initially bare 4H-SiC(11-20), after adsorbing 3.7 O per nm², removal of one surface atom as CO2(g), 1.07 nm² cell
functional: RPBE//r2SCAN+rVV10
remark: not checked against measurements; a lower structure may exist; a rebuilt layer, which a real surface needn't reach; an upper bound
E_removal (easiest site found, any ligands from the surface): 6.65 eV

diamond(111), with one H on each top C atom, after replacing 13.7 H per nm² by Cl, removal of one surface atom as CCl2(g), 0.88 nm^2 surface supercell
functional: HSE06//r2SCAN+rVV10
remark: not checked against measurements; an upper bound; this coverage is unstable against its neighbours, or a lower structure was missed
E_removal (easiest site found, any ligands from the surface): 3.67 eV